formula, symmetry, system, functional, remark, result
Pb2SSe, I41/amd, -, PBEsol, without LO-TO splitting, highest-frequency Γ mode without LO–TO splitting 178 cm⁻¹
K2NiF4-type Ca2SiO4, I4/mmm, +4.5% shear strain between [001] and [100], rigid-ion Morse (force field), without LO-TO splitting, highest-frequency Γ mode without LO–TO splitting 845 cm⁻¹
Ge4SiSn, No. 156, -, r2SCAN, without LO-TO splitting, highest-frequency Γ mode without LO–TO splitting 391 cm⁻¹
Pd5Sn, No. 12, "+3% (010) biaxial strain, out-of-plane dimension fixed", r2SCAN, -, lowest ω_opt(Γ) (< 0 if imaginary) 82.97 cm⁻¹
Mg2O3Zn, No. 139, -, PBEsol, -, "lowest ω_opt(Γ) (< 0 if imaginary) 159.9 cm⁻¹; average lattice thermal conductivity at 300 K 18.62 W m-1 K-1; κ_L (⊥ c, 300 K) 21.06 W m-1 K-1; κ_l,avg (300 K, no isotope scattering) 19.21 W m-1 K-1"
LaMoN3, No. 40, -, HSE06, -, average volume per atom 16.1 Å³/atom
Ag2Cl6Ra, No. 71, -, PET-MAD-S 1.6 (machine-learned potential), -, formation energy -1.33 eV/atom
AlFeMn, No. 129, -, HSE06, -, calculated energy band gap 0.00 eV
ordered AlP0.5As0.25Sb0.25, No. 25, -, GFN1-xTB (tight binding), -, Hill-averaged shear modulus G_H 28.80 GPa; E_VRH 75.90 GPa; frequency of the highest optical mode at Γ in the computed cell 409.2 cm⁻¹; Voigt-Reuss-Hill Poisson ratio ν_VRH 0.318; empirically estimated Vickers hardness 4.349 GPa; polycrystalline P-wave velocity 5.606 km s⁻¹
ordered Sn0.25Ge0.375Si0.375, No. 38, -, SevenNet-0 (machine-learned potential), -, K_0 59 GPa
Rb2TlSbO4, Imm2, -, LDA, -, average volume per atom 20.9 Å³/atom
CuRuZr4, No. 65, -, r2SCAN, -, lowest ω_opt(Γ) (< 0 if imaginary) 99.32 cm⁻¹
Ag3CaSi2, No. 191, -, PET-OMat-S (machine-learned potential), -, lowest ω_opt(Γ) (< 0 if imaginary) 46.34 cm⁻¹
ordered Mg0.5Cd0.25Zn0.25S, No. 160, -, PBEsol, -, Hill-averaged shear modulus G_H 44.45 GPa; E_VRH 113.4 GPa; stiffness matrix element C11 140.5 GPa; stiffness matrix element C12 59.10 GPa; stiffness matrix element C13 51.89 GPa
F3PdTl, No. 221, -, PBEsol, -, average volume per atom 15.4 Å³/atom
LiLaS2, I41/amd, -, TPSS, -, reciprocal of the direction-averaged inverse hole effective mass 0.923 m0